Calculated properties

When CuUCl6 [Cm] is calculated with r²SCAN+rVV10, the E_hull is 1 meV/atom, the cohesive energy is 3.93 eV per atom, the crystal density is 4.07 g/cm³ and the formation energy with SOC is -1.694 eV per atom.

When TmMgIn [P-62m, No. 189] is calculated with r2SCAN meta-GGA, the closest Mg–In contact distance is 2.88 Å and the closest Tm–In contact distance is 3.19 Å.

We ran r2SCAN meta-GGA on SrPdPuO6 [P-31c] and found that its maximum sphere-projected spin moment is 2.04 Bohr magnetons.

We ran r2SCAN meta-GGA on TaCoGa [P-6m2, No. 187] and found that its interband contribution to ε2 at 0.5 eV is 22, its interband contribution to ε2 at 0.75 eV is 15, its interband contribution to ε2 at 1 eV is 17, its interband contribution to ε2 at 1.25 eV is 20, its interband contribution to ε2 at 1.5 eV is 20 and its interband contribution to ε2 at 2 eV is 24.

When Rb2KInH6 [Fm-3m] is calculated with r2SCAN meta-GGA, the electric field gradient Vzz at Rb is 0.00 ×10²¹ V/m², the electric field gradient Vzz at K is 0.00 ×10²¹ V/m², the electric field gradient Vzz at In is 0.00 ×10²¹ V/m², the electric field gradient Vzz at H is 0.48 ×10²¹ V/m², the (Vxx − Vyy)/Vzz at the H site is 0.00 and the absolute value of the nuclear quadrupole coupling constant of hydrogen is 0.033 MHz.

When tetragonal tungsten bronze K2LaTa5O15 is calculated with r2SCAN meta-GGA, the mean Bader atomic volume of potassium is 18.7 Å^3, the mean Bader atomic volume of lanthanum is 16.9 Å^3, the mean Bader atomic volume of tantalum is 9.0 Å^3 and the mean Bader atomic volume of oxygen is 14.1 Å^3.

We ran r2SCAN meta-GGA on Sc8CoIn3 [P6_3mc, No. 186] and found that its Sc 3d orbital occupancy per atom is 1.8, its Sc 3d-band center vs. EF (occupied states) is -1.33 eV, its Co 3d orbital occupancy per atom is 7.9, its Co 3d-band center vs. EF (occupied states) is -1.81 eV, its In 5s orbital occupancy per atom is 1.3 and its In 5s-band center vs. EF (occupied states) is -5.94 eV.

We ran r2SCAN meta-GGA on Ba2AuIn3Ga4 [P-4m2, No. 115] and found that its N(EF) with SOC is 0.33 per eV per atom.

We ran r²SCAN+U on CaCoNpO6 [P-31c] and found that its DOS effective mass md* of the conduction band is 21 m_0, its effective density of states at the conduction band edge at 300 K is 2.3e+21 per cm³, its energy offset of the second conduction band from the first is 0.00 eV, its hole effective mass mh* is 3.0 m_0, its mh* (DOS) is 4.6 m_0 and its effective DOS Nv (T = 300 K) is 2.4e+20 per cm³.

When Ba2Pd6InGa [R-3, No. 148] is calculated with r2SCAN meta-GGA, the closest Pd–Ga contact distance is 2.50 Å, the closest Pd–In contact distance is 2.70 Å and the closest Ba–Pd contact distance is 3.27 Å.

When Er2Zn17 [R-3m, No. 166] is calculated with r2SCAN meta-GGA, the avg. Bader charge (Er) is 1.55 e and the avg. Bader charge (Zn) is -0.18 e.

When ScTiCu4ZnAl [P4/mmm] is calculated with r2SCAN meta-GGA, the interband contribution to ε2 at 0.5 eV is 41, the interband contribution to ε2 at 0.75 eV is 32, the interband contribution to ε2 at 1 eV is 36, the interband contribution to ε2 at 1.25 eV is 32, the interband contribution to ε2 at 1.5 eV is 19 and the interband contribution to ε2 at 2 eV is 11.

When MgGe2Br6 [C2/m, No. 12] is calculated with r²SCAN+rVV10, the absolute value of the nuclear quadrupole coupling constant of germanium is 3.21 MHz and the highest zero-field quadrupole resonance frequency of the Ge nuclei is 0.529 MHz.

When half-Heusler MnPdSb [F-43m, No. 216] is calculated with r2SCAN meta-GGA, the N(EF) with SOC is 0.30 per eV per atom.

When Ni6Zn5Ge [Cmmm, No. 65] is calculated with r2SCAN meta-GGA, the Ge 4p orbital occupancy per atom is 3.5 and the Ge 4p-band center vs. EF (occupied states) is -4.86 eV.

We ran r2SCAN meta-GGA on PtSO4 [C2/c, No. 15] and found that its mean Bader atomic volume of platinum is 23.3 Å^3, its mean Bader atomic volume of sulfur is 3.5 Å^3 and its mean Bader atomic volume of oxygen is 14.6 Å^3.